[DFT-HSE06] GeSeS in #24: computed least direct gap = 3.00 eV